First-principles data

Crystal & Space group & Functional & Highest polar longitudinal frequency [cm-1] \\
\hline
pyrochlore Y$_2$Ti$_2$O$_7$ & No. 227 & DFT (r2SCAN) & 732 \\